Calculations on Pt2PdGe (platinum palladium germanide) (Fmmm, orthorhombic) with DFT (r2SCAN) yield a minimum Pt–Ge interatomic distance of 2.49 Å and a minimum Pd–Ge interatomic distance of 2.51 Å.

With DFT (r2SCAN), we obtain for Cu3ZnF8 (copper zinc fluoride) (P1, triclinic) a formation enthalpy of -1.95 eV per atom.